Simulation summary

Calculations on MnCoNd2O6 (space group P21/c, no. 14) with r2SCAN+U (remark: 4f moments left out) yield a largest site-resolved magnetic moment of 2.76 μ_B, a Js of 0.60 T and a ferromagnetic stabilization energy relative to the lowest competing magnetic order of 22 meV per magnetic atom.